DFT results

We ran DFT (LDA) on a nanosheet of mercury tin selenide (HgSnSe3) (space group P3m1) (layer number N = 1) (remark: doubtful) and found that its WF is 6.1 eV.
We ran DFT-r2SCAN on S substituting for P (next to 3 Al and 1 P) in ordered Ga0.5Al0.5P (space group R3m) (1 in every 14 substituted) and found that its substitution energy is 0.2 eV.
When intermetallic AuCuSn2 (space group P312) is calculated with PET-OMAD-S (machine-learned potential), the formation energy per atom is -0.1 eV/atom.
We ran PET-OMAD-S+D3(BJ) (machine-learned potential) on a nanosheet of ordered In0.25Ga0.75Se (space group P2_1/m) (layer number N = 1) and found that its formation energy per atom is -0.4 eV/atom.
When Si3GeCSn (space group P1) is calculated with DFT-PBEsol, the average bond length from C to its 4 closest atoms is 2.011 Å.
We ran DFT-PBE on the (010) face of intermetallic TiNiAl4 (space group Amm2) (7.8 Å thick) and found that its computed energy band gap is 0.0 eV.
When a sheet of GaTe is calculated with PBE+D3, the computed largest Eg near the Fermi energy is 1.461 eV and the computed energy of the lowest unoccupied state relative to the highest occupied state is 1.461 eV.
When PtNi2Al3 (space group Cmmm) is calculated with DFT (LDA), the DOS near EF (about ±0.4 eV) is 0.386 states/eV per atom.
We ran DFT-PBE on the (11-20) surface of AuAg (space group R-3m) (5.8 Å film) and found that its DOS near EF (about ±0.2 eV) is 0.292 states/eV per atom.
We ran PW91 on the (110) face of ordered Ti0.5Zr0.5C (space group P4/mmm) (20.5 Å thick) and found that its DOS near EF (about ±0.2 eV) is 0.142 states/eV per atom.
When a nanosheet of GeBi2Te4 (space group R3m) (layer number N = 1) is calculated with RPBE (remark: doubtful), the electron affinity χ is 4.1 eV.
We ran DFT-PBEsol on a sheet of InSbTeSe2 and found that its a is 4.074 Å, its b-axis length is 7.028 Å, its average nearest-neighbour interatomic distance is 2.785 Å, its vertical distance between the top and bottom atoms is 6.805 Å, its average bond length from Te to its 3 closest atoms is 3.082 Å and its average bond length from Se to its 3 closest atoms is 2.728 Å.
We ran HSE06@PBE on Li2HCl (space group R-3m) and found that its computed energy band gap is 5.1 eV.
We ran vdW-DF2 on Sn3CSi12 (space group P3m1) (remark: doubtful: it includes the strain energy of another functional's geometry) and found that its formation energy per atom is 0.3 eV/atom.
When the (111) face of manganese germanide (Mn3Ge) (space group Pm-3m) (4.1 Å thick) is calculated with WC (remark: doubtful: it includes the strain energy of another functional's geometry), the specific surface energy is 2.1 J/m^2.
We ran r2SCAN+rVV10 on a nanosheet of magnesium lead oxide (MgPbO2) (space group P4mm) (2 layers thick) and found that its ionisation energy is 4.5 eV.